First-principles data

r2SCAN+rVV10 predicts that a film of Mo3Si(100) [Pm-3n] on Cu(100) [Fm-3m] has an ideal work of separation of 3.89 J m-2, a smallest cross-interface atomic separation of 2.40 Å and a contact potential difference V_CPD of 0.0198 eV.
r2SCAN+rVV10 gives a film of BiOI(001) [P4/nmm] on BeS(100) [F-43m] an ideal work of separation of 0.238 J m-2, a smallest cross-interface atomic separation of 2.60 Å and an interfacial dipole shift of -0.408 eV.